crystal	symmetry	system	experiment	theory	remark	result
Y7Sc2P	R-3m	-	-	DFT (r2SCAN)	-	largest atomic magnetic moment 0.56 Bohr magnetons; saturation magnetization 0.00 T; abs(P(EF)) 0.0 %; energy advantage of parallel spin alignment over the best alternative arrangement -10 meV per magnetic atom
Si2N2H3Cl13	P1	-	-	r2SCAN+D4	-	formation enthalpy -0.8 eV atom⁻¹
Rb3YCl6	P42/m	-	-	G0W0 from r2SCAN (with r2SCAN's spin-orbit coupling added)	-	smallest direct bandgap in single-shot GW (G₀W₀) with spin–orbit effects 8.50 eV; calculated minimum direct gap minus fundamental gap from G0W0 with spin-orbit coupling 0.02 eV
CsZnSb	P4/nmm	-	-	DFT (PBE)	-	atomic volume 35 Å3/atom
CoMnF6	R-3	-	-	DFT (r2SCAN)	-	ρ 4.12 g/cc; formation energy ΔEcp relative to the most competing phases -48 meV per atom; cohesive energy per atom 4.20 eV atom⁻¹
B1 CaSe	-	-	-	vdW-DF-cx	-	atomic volume 25 Å3/atom
NaAuCO3	C2/c	-	-	DFT (r2SCAN)	-	total magnetic moment per atom 0.0 μ_B/atom
CsAl2F7	Cmcm	compare: mixture	-	RPBE against the same mixture	-	energy above the competing-phase mixture (RPBE) 2 meV per atom
cubic double perovskite Sr2MnTeO6	-	-	-	DFT (r2SCAN)	-	total magnetic moment per atom 0.0 μ_B/atom
NaClO4	P-43m	-	NaClO4 (Cmcm): density = 2530 kg/m³, cohesive energy = 2.818 eV per atom	DFT (r2SCAN)	-	ρ 2.49 g/cc; cohesive energy per atom 2.88 eV atom⁻¹
Ni4FeO5	C2/m	-	-	r2SCAN+U	-	atomic volume 9 Å3/atom
ScAlTe2Cl2	P3m1	-	-	r2SCAN+D4	-	total magnetic moment per atom 0.0 μ_B/atom
PaZrIr6	P4/mmm	-	-	DFT (r2SCAN)	-	atomic volume 16 Å3/atom
FeOF	Pmn21	-	-	a study of an altermagnet's splitting in HSE06 (with r2SCAN+U's k-mesh correction)	from a coarse k-mesh	HSE06 mean altermagnetic band splitting 0.076 eV
alpha-LiAlO2	R-3m	-	-	diffusion Monte Carlo on cohesion (with LDA's fixed nodes)	-	diffusion Monte Carlo cohesive energy 5.67 eV atom⁻¹
AlP2O5N	Fmm2	-	-	DFT (r2SCAN)	-	total magnetic moment per atom 0.0 μ_B/atom